{"formula": "Pb3CdSSe3", "sg": "R3m, No. 160", "xc": "HSE06", "computed smallest direct gap [eV]": 1.000}
{"formula": "MgNiO2", "sg": "P4/mmm, No. 123", "xc": "PBEsol", "net magnetic moment [μB/atom]": 0.08}
{"formula": "Ag2AuTlTiTe4", "sg": "P-42m, No. 111", "xc": "mBEEF", "formation energy [eV/atom]": -0.41}
{"formula": "Pd3In", "sg": "Pm-3m, No. 221", "case": "+0.75% biaxial strain parallel to (111)", "xc": "HSE06", "computed band gap [eV]": 0.00}
{"formula": "ScBiSbInO6", "sg": "R3, No. 146", "case": "at 6 GPa", "xc": "PBEsol", "static dielectric constant": 35.9}
{"formula": "CuSn4", "sg": "Ccce, No. 68", "xc": "PBEsol", "remark": "without LO-TO splitting", "highest zone-center phonon frequency [cm-1]": 159}
{"formula": "NiCu3", "sg": "Pm-3m", "case": "on the lattice of PtCu3", "xc": "PBEsol", "density of states within about 0.2 eV of the Fermi level [states/eV per atom]": 0.703, "mean Fermi velocity [10⁵ m/s]": 3.784, "largest spin moment on one atom [μB]": 0.000, "Drude plasma energy (mean over directions) [eV]": 5.633, "resistivity times mean free path, ρλ (mean over directions) [10⁻¹⁶ Ω m²]": 8.336}
{"formula": "Ba3CaSi8", "sg": "R32, No. 155", "xc": "MACE-MPA-0 (machine-learned potential)", "bulk modulus [GPa]": 60}
{"formula": "CaLa2ZrO6", "sg": "R3, No. 146", "xc": "PBEsol", "density [g/cm³]": 5.696, "mean distance to the nearest neighbour [Å]": 2.172, "lattice constant a [Å]": 5.893, "mean distance from the Zr site to its 6 nearest neighbours [Å]": 2.106}
{"formula": "antiperovskite La3InO", "xc": "LDA", "remark": "without LO-TO splitting", "highest zone-center phonon frequency [cm-1]": 373}
{"formula": "LaCoP", "sg": "I4_1md, No. 109", "case": "-0.8% biaxial strain parallel to (001)", "xc": "PBEsol+DMFT", "largest lasting moment of a d shell in the paramagnet [μB]": 0.353, "largest instantaneous moment of a d shell [μB]": 1.455, "mass enhancement of the quasiparticles": 1.471}
{"formula": "LaYCuZn", "sg": "P4mm, No. 99", "xc": "LAK", "density of states within about 0.2 eV of the Fermi level [states/eV per atom]": 0.917, "mean Fermi velocity [10⁵ m/s]": 3.178}
{"formula": "LiScRhSb", "sg": "F-43m, No. 216", "xc": "PBEsol", "formation energy [eV/atom]": -0.89}
{"formula": "Hf2WAl3", "sg": "R-3m, No. 166", "xc": "HSE06", "lowest optical phonon at the zone centre (negative if imaginary) [cm⁻¹]": 106.3}
{"formula": "CaGe4O9", "sg": "C2, No. 5", "case": "-1% biaxial strain parallel to (010)", "xc": "HSE06", "computed smallest direct gap [eV]": 5.250}
{"formula": "Li4SrP2", "sg": "R-3m", "xc": "PBEsol", "volume [Å³/atom]": 17.3}